Computed values

Crystal, Case, Method, Remark, Arrhenius activation energy for molecular desorption (250 °C) [eV], log10(ν_des / s⁻¹) for desorption of the intact molecule at 250 °C, "log10[k_des,mol (s⁻¹)] at 150 °C", "log10[k_des,mol (s⁻¹)] at 250 °C", "log10[k_des,mol (s⁻¹)] at 350 °C", "log10[k_des,mol (s⁻¹)] at 450 °C"
a-SiO2 (4.1 OH/nm²), "(tert-butyl)phosphine adsorbed, 1.45 nm² surface unit cell", transition-state theory on r²SCAN+rVV10, not checked against measurements; one patch of a glass that a learned potential made; the slab has a lower form, 0.73, 16.7, 8.0, 9.7, 10.8, 11.6